Computed values

- Au1 Ga1 Ti1 in P-6m2: DFT (PBEsol) calculated VBM–CBM gap 0.00 eV
- C$_{6}$H$_{21}$BN$_{3}$P in Cc: HSE06+D3(BJ) calculated VBM–CBM gap 6.17 eV
- Ag2CO3 in P21/m, -0.75% uniaxial strain along [100]: DFT (PBEsol) calculated VBM–CBM gap 0.47 eV [experiment: unstrained Ag2CO3 (monoclinic, P21/m): band gap = 2.5 eV]
- Ca1 O4 Sr3 in Cmmm: PBE0 calculated VBM–CBM gap 5.52 eV
- WVSTe3 in P3m1, no spin: rev-vdW-DF2 calculated VBM–CBM gap 0.00 eV
- Al2 As1 P1 in R3m, biaxially strained by -0.8% in the (10-10) plane: evGW0@r2SCAN calculated VBM–CBM gap 2.14 eV
- Cu1 Pd1 Ti4 in P4/mmm, with the lattice vectors of Zr$_{4}$PdCu: vdW-DF3-opt1 calculated VBM–CBM gap 0.00 eV
- Ag2 S1 Se5 Ta2 in Cm: hybrid DFT (HSE06) (remark: doubtful) calculated VBM–CBM gap 0.30 eV